Computed values

(0001)-oriented β-Si3N4 with surface concentrations of 6.0 × 10¹⁴ NH2/cm² and 6.0 × 10¹⁴ NH/cm², N atom (in C3H9AlNO; bonded to 2 H and Al) of the adsorbed product of the step N-AlMe(OiPr)* + NH3 → N-Al(NH2)(OiPr)* + CH4 (earlier: AlMe2(OiPr) monomer binds at N-H and loses Me as CH4), θ = 0.67 nm⁻² by PBEsol ΔSCF on r2SCAN+rVV10 geometries (remark: not checked against measurements; the product may have lower forms) => ΔBE(N 1s) vs. gas-phase NH3 (reference N bonded to 3 H) -3.98 eV
IGZO in P2/m, Os incorporated on the Ga sublattice (Os_Ga), Ga and Zn ordered in rows, charge +2, spin 1/2, about Cs symmetry, nucleus: O with 1 Os at 1.82 Å, 1 Ga at 2.01 Å and 1 Zn at 2.15 Å, 1.82 Å from the atom with the most spin, mean of 2 alike by PBEsol on HSE06 geometries => isotropic ¹⁷O HFCC -2.87 MHz, axial component of the ¹⁷O hyperfine tensor, (A∥ − A_iso)/2 -19.9 MHz, CQ(¹⁷O) 6.45 MHz, site spin magnetisation (Voronoi-cell integration) 0.118 electrons
beryllium-doped wurtzite ZnO (25% of cation sites), (0001) film, -3% biaxial strain, one Zn36Be12O48 SQS by r2SCAN meta-GGA (remark: not checked against measurements) => ε11^S (static, ⊥ c) 7.98, static dielectric constant along c at fixed strain 9.58
bare rutile SnO2(110), ordered monolayer of the thiol C18H38S (R-SH → RS* + H*, R = octadecyl, H* on a surface anion), 2.33 molecules per nm², 1 per cell by rev-vdW-DF2 (remark: sensitive to the slab's thickness) => gauche defect count of the molecular tails 0 per cell, mean number of adsorbate–substrate bonds 1 per molecule, S(molecule)–Sn(surface) bond length 2.51 Å